r²SCAN run on CsRb₂KH₄ [P4/mmm, no. 123] finished: volume per atom = 27.7 A^3/atom
HSE06 run on LaIrZn [P-6m2, no. 187] finished: enthalpy of formation = -0.58 eV per atom
MACE-MPA-0 (machine-learned potential) run on BaPtTlSn₂ [Imm2, no. 44] finished: VRH shear modulus G = 17.62 GPa, Hill-averaged Young's modulus = 46.98 GPa, Poisson's ratio (Hill) = 0.333, polycrystalline longitudinal elastic wave velocity v_l = 2.798 km s⁻¹, S-wave velocity of the polycrystalline material = 1.399 km s⁻¹, elastic Debye temperature θ_D = 152.8 K
AM05 run on MgNiAgIn [F-43m, no. 216] finished: density of states N(E) averaged over approximately E_F ± 0.2 eV = 0.384 states/eV per atom, average v_F = 8.835 10⁵ m/s
r²SCAN run on HfTiZrSn [P4mm, no. 99] finished: enthalpy of formation = -0.21 eV per atom
optB88-vdW run on TaMoCN [Pmn2₁, no. 31] finished: density of states N(E) averaged over approximately E_F ± 0.2 eV = 0.394 states/eV per atom
HSE06 run on FeRu₃ [C2/m, no. 12] (remark: not the ground state) finished: volume per atom = 13.4 A^3/atom
HSE06 run on CaLaAgS₃ [P2₁/m, no. 11] finished: computed energy band gap = 2.13 eV
r2SCAN+D3(BJ) run on ZrPt₂S₃Se₃ [P3m1, no. 156] finished: ρ_calc = 7.159 g cm⁻³, mean nearest-neighbour distance = 2.505 Å, lattice constant a = 3.647 Å, cell parameter along the c axis = 16.40 Å, average Zr-site bond length (6 nearest neighbors) = 2.662 Å
PBEsol run on Pd₅Tl [Cmmm, no. 65] finished: softest optical mode frequency at q = 0 (negative if unstable) = 99.58 cm-1
HSE06 run on AgNi2VS4 [P-42m], +1.2% uniaxial strain along [110] finished: net magnetic moment μ = 0.25 μB/atom
PBEsol run on Nb₃VP₄ [P3m1, no. 156] finished: C33 = 278.8 GPa, C44 = 163.1 GPa, Poisson's ratio (Hill) = 0.280, polycrystalline longitudinal elastic wave velocity v_l = 7.104 km s⁻¹, S-wave velocity of the polycrystalline material = 3.925 km s⁻¹, elastic Debye temperature θ_D = 525.9 K
r²SCAN run on Ca₃AlGa₂Si₂NbO₁₄ [C2, no. 5], [100] axis strained uniaxially by +1% finished: maximum distance from Ga to its first-shell neighbors = 1.861 Å, average Poisson strain = -0.284 %
PBEsol run on MoNi₂Al [P4/mmm, no. 123] finished: enthalpy of formation = -0.33 eV per atom
MGGAC run on YCu₂Al₃ [P6/mmm, no. 191] finished: density of states N(E) averaged over approximately E_F ± 0.2 eV = 0.220 states/eV per atom
r2SCAN+rVV10 run on NaLi₂Ta₃O₆ [Cm, no. 8] finished: hole eff. mass (directional harmonic avg.) = 0.719 m0